Computed values

Q: What does harmonic transition-state theory on RPBE//rev-vdW-DF2 give for Ta(NH<sub>2</sub>)F* dissociation to Ta(NH<sub>2</sub>)* + F* over ε-TaN(10-11) with N termination?
A: The log10 k<sub>fwd</sub> (s⁻¹) at 200 °C is 1.7, the log10 k<sub>fwd</sub> (s⁻¹) at 300 °C is 3.5, the log10 k<sub>fwd</sub> (s⁻¹) at 400 °C is 4.9 and the log10 of the site-normalized backward rate constant in s⁻¹ at unit coverages, 300 °C is 7.6.

Q: What does DD-r2SCAN give for a Sn dopant on a Hf site complexed with an O vacancy defect in monoclinic HfO<sub>2</sub> (on O bonded to 3 Hf at 2.08 Å on average, magnetization 0 μB per cell at charge +2 and 1 μB per cell at charge +1, not the lowest-energy form at charge +1) (remark: one charge is never the lowest (negative U); from an extrapolated curve; such barriers missed their lab check, and real ones can be far lower)?
A: The height of the crossing point above the initial-state minimum in the configuration coordinate diagram, electron capture at q = +2 is 0.45 eV.

Task: estimate the rev-vdW-DF2 on r2SCAN+rVV10 geometries result for one NO molecule in amorphous carbon hydrogenated to 36 at.% H (model composition C<sub>96</sub>H<sub>54</sub>) (bottleneck of a single cell, C21 ring, center 1.29 Å from nearest unperturbed host atom, min. contact O–H 2.07 Å) (remark: not checked against measurements; the glass is a bond-switching model; the search can miss sites where the gas takes an electron or reacts).
Answer: percolation barrier for permeation through the glass, measured from the free gas 0.96 eV and diffusion activation energy E<sub>D</sub> (maximum along the most favourable pathway through the glass, measured from the most stable site) 1.38 eV

Q: What does r2SCAN meta-GGA give for a W dopant on a Ga site in monoclinic Ga<sub>2</sub>O<sub>3</sub> (at the 4i position with 6 O nearest neighbours at 2.00 Å on average)?
A: The Q<sub>Bader</sub>(W), q = +3 is 3.20 e, the Q<sub>Bader</sub>(W), q = +2 is 2.85 e, the Q<sub>Bader</sub>(W), q = +1 is 2.46 e and the Q<sub>Bader</sub>(W), q = 0 is 2.00 e.